Q: What does optB88-vdW give for a substitutional Ir impurity at the Co site in Ba2CoZnN in P4/mmm (substituted fraction x = 1/6) (remark: doubtful: it includes the strain energy of another functional's geometry)?
A: The energy of substitution is -0.71 eV.